Q: What does r²SCAN give for a (0001)-oriented AlMgNaB$_{26}$C$_{6}$N$_{20}$ surface (P3, trigonal)?
A: The surface energy is 0.10 J/m².

Task: estimate the r²SCAN result for the (0001) surface of Na2Hf3N4 (R-3m).
Answer: surface energy 0.46 J/m²

Task: estimate the r2SCAN+rVV10 result for a (21$\bar{3}$0)-oriented Li$_{2}$H$_{3}$IO$_{6}$ surface (P6$_{3}$, hexagonal) (remark: perhaps lowered by a distortion).
Answer: surface energy 0.63 J/m²

Q: What does r²SCAN give for the (111) surface of HfTi4N (C2/c)?
A: The surface energy is 2.24 J/m².

Task: estimate the r²SCAN result for a (211)-oriented ZnHgGe$_{2}$P$_{4}$ surface (I$\bar{4}$2m, tetragonal).
Answer: surface energy 0.65 J/m²

Task: estimate the r²SCAN result for a (100)-oriented Zn$_{2}$CdO$_{3}$ surface (Cmc2$_{1}$, orthorhombic).
Answer: surface energy 1.07 J/m²

Task: estimate the r²SCAN result for a (201)-oriented Ni$_{4}$TiAs$_{2}$ surface (P4$_{2}$/mnm, tetragonal).
Answer: surface energy 1.55 J/m²

Q: What does r²SCAN give for a (2$\bar{1}$$\bar{1}$1)-oriented ordered TaGe$_{1.5}$Si$_{0.5}$ surface (P3$_{1}$12, trigonal)?
A: The surface energy is 1.71 J/m².